* bare m-HfO₂(001) surface, F atom (bonded to 2 Hf of the surface) of reacted BF3 (split into BF2 (on Hf and O) and F (on Hf)), θ = 0.95 nm⁻²: r²SCAN ΔSCF on r²SCAN+rVV10 geometries (remark: its lab check passed, but had no case like this; the surface is metastable, as it has a lower form; other products may be lower) core-level F 1s binding energy (from the vacuum level of the adsorbate-free surface, calibrated to one measured line) 690.50 eV
* CH₃-terminated Si(111) (one CH₃ per surface Si atom), F atom (bonded to Si of the surface) of reacted ClF3 (split into ClF (with no bond to the surface), CH3F (with CH3 from the slab, with no bond to the surface) and F (on Si)), θ = 0.87 nm⁻²: r²SCAN ΔSCF on r²SCAN+rVV10 geometries (remark: other products may be lower) core-level F 1s binding energy (from the vacuum level of the adsorbate-free surface, calibrated to one measured line) 689.58 eV